| Formula | Symmetry | System | Method | Remark | Result |
|---|---|---|---|---|---|
| rutile SnO2 | - | N_O-N_O, charge +2, spin 1, about C1 symmetry, nucleus: O with 3 Sn at 2.06 Å, 3.61 Å from the atom with the most spin | DFT-HSE06 | - | ¹⁷O Fermi contact term -6.48 MHz; axial component of the ¹⁷O hyperfine tensor, (A∥ − A_iso)/2 -2.46 MHz; CQ(¹⁷O) 6.62 MHz; nuclear quadrupole coupling asymmetry η 0.06; N↑ − N↓ in the atom's Voronoi cell 0.031 electrons; s-orbital spin population in the atom's PAW sphere 0.002 electrons |
| ordered In0.25Al0.75P | P-43m | point defect Co_Al, ordered alloy, elemental reference states for all atomic chemical potentials | rev-vdW-DF2 with HSE06 band edges | not checked against measurements | defect formation energy with EF halfway between the VBM and CBM 2.34 eV; equilibrium charge state for a mid-gap Fermi level -1 e |